First-principles data

Calculations on CuBe2GaTe4 (I-4) with r²SCAN yield an ion-clamped dielectric constant (r²SCAN) of 8.64.